Simulation summary

| formula | space group | theory | K<sub>0</sub> [GPa] |
|---|---|---|---|
| LaAuSe<sub>2</sub> | #7 | MACE-MPA-0+D3(BJ) (machine-learned potential) | 32 |